HSE06 hybrid DFT gives DB_In (back bonds to 2 P + 1 O) near the Al₂O₃/InP interface on the In-terminated (001) face of InP (0.5 Å into the InP from interface 1, the upper cation-terminated (001) face of InP against Al2O3, total charge 0, reaction: In• + HCl → In-Cl + H) (remark: one path at one site in one model; the released atom ends up bonded, not free; not checked against measurements) an IS energy referenced to the separated reactants, neutral dangling bond and gas-phase HCl of 0.06 eV.

HISS predicts that an unsaturated bond on Si coordinated by two Si atoms and one O atom close to where the HfO₂/SiO₂ film meets the Si(001) surface (model 2) (0.5 Å into the Si from interface 1, the upper (001) face of Si against SiO2, total charge 0, reaction: Si• + HCl → Si-Cl + H) (remark: one path at one site in one model; not checked against measurements) has an IS energy referenced to the separated reactants, neutral dangling bond and gas-phase HCl of -0.03 eV, a transition-state energy relative to the isolated neutral dangling bond and gas-phase HCl of 0.65 eV, a final-state energy relative to the isolated neutral dangling bond and gas-phase HCl of 0.01 eV and a reaction energy referenced to isolated reactants, with the products fully separated of -0.04 eV.

RPBE predicts that a Si₂Ge≡Si• centre near the HfO₂/SiO₂/Si₀.₇₅Ge₀.₂₅(001) interface, Si₀.₇₅Ge₀.₂₅ pseudomorphically strained to Si (0.4 Å into the Si0.75Ge0.25 from interface 1, the upper (001) face of Si0.75Ge0.25 against SiO2, total charge 0, reaction: Si• + HCl → Si-Cl + H) (remark: one path at one site in one model; the released atom ends up bonded, not free; an end point may not be fully relaxed; not checked against measurements) has an IS energy referenced to the separated reactants, neutral dangling bond and gas-phase HCl of 0.03 eV and a transition-state energy relative to the isolated neutral dangling bond and gas-phase HCl of 1.13 eV.